Formula & Space group & System & Method & Atomic volume [Å³ per atom] \\
\hline
In$_2$GaTe$_3$ & P-3m1 & biaxial ε$_∥$ = -1%, (0001) plane & PBEsol & 27 \\